## gas-phase dissociative ionization e⁻ + LaCp2 → LaCp⁺ + Cp + 2 e⁻
PBE0-D3(BJ)//ωB97X-D3(BJ) results
remark: not checked against measurements
thermochemical threshold energy at 0 K: 8.96 eV

## 4-layer stack of BN in Ab Ca Ab Bc stacking, sites lettered from the bottom, anions in capitals
r2SCAN+rVV10 results
remark: not checked against measurements
share of the conduction band minimum on layer 1 from the bottom: 6 %
share of the conduction band minimum on layer 2 from the bottom: 21 %
share of the conduction band minimum on layer 3 from the bottom: 40 %
share of the conduction band minimum on layer 4 from the bottom: 33 %

## missing N atom near the interface of a Si4O5N2 film on Si(001), 0.1 Å into the amorphous Si4O5N2 from interface 2, at a site bonded to 3 Si
HSE06 results
remark: one site in one model
net spin moment (charge state -1): 0.00 μB
shortest distance across the vacancy, Si-Si (charge state -1): 2.49 Å

## Si0.5Ge0.5(100)-(2×1), with one H on each dimer atom, band of the antisymmetric Hf-Cl stretch of Cl bonded to Hf (2 modes per cell) at the reacting site after the step Si-H* + HfCl4 → Si-HfCl3* + HCl, 1.2 nm² cell
rev-vdW-DF2 results
remark: not checked against measurements; one random arrangement of the alloy; the product may have lower forms
infrared intensity (per cell, field normal to the surface): 2.7 km/mol

## F-doped amorphous In-Ga-O (one F_O, In:Ga = 2:1), at an O site originally bonded to In at 2.08 Å, In at 2.14 Å, In at 2.15 Å, In at 2.40 Å, Fermi level at the conduction band minimum, against ½F2 and ½O2
HISS results
remark: a learned potential made the glass; not checked against measurements; one site in one model
formation energy (charge +1): -1.14 eV
formation energy (charge -1): 1.23 eV

## ZrB2 (space group P6/mmm), H trapped at a vacancy of B, H next to 1 B
r2SCAN results
shortest H-B distance: 1.26 Å
distance of H from the nearest ideal B site (a vacated one): 0.70 Å

## Si(111)–SiO2 interface, Si atom (bonded to 4 Si at 2.36 to 2.43 Å; 2.6 Å from the defect's centre; 1.5 Å into the Si from the interface) at interstitial H (charge -1; 0.5 Å into the amorphous SiO2 from the interface) in a stack
HSE06 ΔSCF results
remark: atoms' shifts narrowly missed their lab check; one small model of the interface; the frozen core made Si's shifts 12% too large in test molecules
core-level Si 2p binding-energy shift (relative to the same atom without the defect): -0.94 eV

## reaction Mo(CH2CHCH2)(Cp)* → Mo(Cp)* + CH2CHCH2* on Mo(110)
RPBE//rev-vdW-DF2 results
activation barrier from the adsorbed reactant: 0.45 eV

## Au (space group Fm-3m), free-standing 1.91 nm thick (111) film, 8 atomic layers, 300 K, current along [1-21]
PBEsol + non-self-consistent spin-orbit coupling on rescaled r2SCAN geometries results
remark: not checked against measurements
ballistic conductance per width (Fermi level shifted by -0.2 eV): 20.4 G₀/nm
ballistic conductance per width (Fermi level shifted by -0.1 eV): 20.8 G₀/nm
ballistic conductance per width (Fermi level shifted by +0.1 eV): 21.4 G₀/nm
ballistic conductance per width (Fermi level shifted by +0.2 eV): 21.3 G₀/nm

## H loss from adsorbed Mo(OH)N to give MoON* and H* on β-Mo2N(001) with Mo/N termination
harmonic transition-state theory on r2SCAN+rVV10//rev-vdW-DF2 results
remark: the same calculation in rev-vdW-DF2 missed its lab check on barriers
log10 of the forward rate constant in s⁻¹ (200 °C): 0.5
log10 of the forward rate constant in s⁻¹ (300 °C): 2.7
log10 of the forward rate constant in s⁻¹ (400 °C): 4.2
log10 of the backward rate constant in s⁻¹ (300 °C, per site at unit coverages): 0.3

## methylated amorphous SiO2 (a model of SiOCH), with 2.8 Si-CH3 and 1.4 OH per nm², reaction O-[C5H15N2Si]* + Ru(EtCp)2 → O-Ru(EtCp)* + [C5H15N2Si]EtCp (Ru(EtCp)2 = bis(ethylcyclopentadienyl)ruthenium) at a full inhibitor layer of tris(dimethylamino)(methyl)silane (bound by SiMe(NMe2)3 + H* → SiC5H15N2* + C2H7N; 0.7 per nm²), 1.45 nm² cell
rev-vdW-DF2//r2SCAN+rVV10 results
remark: not checked against measurements; from a constrained structure, not a true saddle; one patch of a glass that a learned potential made; the slab may have a lower form
transition-state energy (relative to the separated reactants): 3.55 eV
activation barrier (from the adsorbed state): 4.19 eV

## V3B2 (space group P4/mbm), (111) top surface, current in that plane and perpendicular to [10-1], single crystal with fully diffuse surfaces
r2SCAN + a Boltzmann size-effect model results
remark: not checked against measurements; its bulk resistivity comes from a calculation that missed its lab check
square-wire resistivity at 295 K (5 nm wide): 47.1 μΩ cm
square-wire resistivity at 295 K (10 nm wide): 28.9 μΩ cm
square-wire resistivity at 295 K (20 nm wide): 19.7 μΩ cm

## the gas-phase reaction In(NMe2)3 → InH(NMe2)2 + MeN=CH2
ωB97M(2)//PBE0-D3(BJ) results
remark: not checked against measurements
activation enthalpy at 298 K (one step): 163.0 kJ/mol

## Ni at the (10-11)[1-210] symmetric tilt grain boundary in hcp Ru, substituting for Ru, 2.53 solute atoms per nm²
r2SCAN + Landauer transport results
remark: this method missed its lab check on pure metals' clean boundaries; may not be converged
specific resistance added to the clean boundary's: 0.097 fΩ m²
specific resistance: 0.381 fΩ m²
mean electron reflection probability: 38.2 %
Landauer conductance per area: 1.003 ×10¹⁵ S/m²

## amorphous Si3N4 film surface with NH2 and NH site densities of 4.3 and 4.3 nm⁻², respectively, tetrakis(dimethylamido)hafnium adsorbed on a full inhibitor layer of hexafluoroacetylacetone (enol) (bound by Hhfac + NH2* → C5HO2F6* + NH3; 1.7 per nm²), 1.16 nm² cell
transition-state theory on optB88-vdW//r2SCAN+rVV10 results
remark: not checked against measurements; one patch of a glass that a learned potential made; the slab has a lower form; with estimated vibrations
Arrhenius activation energy of molecular desorption (250 °C): 0.88 eV
log10 of the rate constant of molecular desorption in s⁻¹ (150 °C): 8.6
log10 of the rate constant of molecular desorption in s⁻¹ (250 °C): 10.7
log10 of the rate constant of molecular desorption in s⁻¹ (350 °C): 12.0

## elementary step Ti(C2H5)F3(ads) + H(ads) → TiF3(ads) + C2H6(ads) on the Al-terminated (110) surface of Al3Ti
RPBE//rev-vdW-DF2 results
remark: this method puts whole depositions too far uphill
reaction energy (each species adsorbed separately): -0.43 eV